Calculations on Ir-on-Ir(211) thermal ALD with a CpIr(CH2=CHCH=CH2) half-cycle followed by the H2O half-cycle (doses: 10 Pa for 2 s then 100 Pa for 10 s, with 5 s purges) with a mean-field microkinetic model on optB88-vdW//rev-vdW-DF2 (worse than guessing on published processes) (remark: this model missed its lab check; every site acts as a step edge in the model; the precursor already loosens a ligand as it lands; the model has no sink for the precursor's carbon, so any that stays limits growth; no growth of Ir, with solid C favoured; that may be false, as this functional puts deposition too far uphill; not yet steady) yield a net Ir growth per cycle at 100 °C of 0.081 atoms/nm².